Ru3Pt2Ni (P4/mmm) by MACE-MPA-0 (machine-learned potential) → wavenumber of the lowest-lying optical phonon at the Brillouin zone centre (negative if imaginary) 84.41 1/cm
ordered Si0.5Ge2.5P4 (Cc) by PET-MAD-S 1.6 (machine-learned potential) → cell volume per atom 21.7 Å³ per atom
LaGa6 (P4/mmm) by PBEsol → computed VBM–CBM gap 0.00 eV
Hf2TaMoS4Se4 (C2/m) by r²SCAN+D3(BJ) (remark: not the ground state) → cell volume per atom 22.4 Å³ per atom